Computed values

| compound | system | theory | strain energy per atom [meV atom⁻¹] | shear stress σs [GPa] |
|---|---|---|---|---|
| 4H-ZnS | +2.25% [1-100]/[11-20] shear strain | DFT (PBEsol) | 1.023 | 0.758 |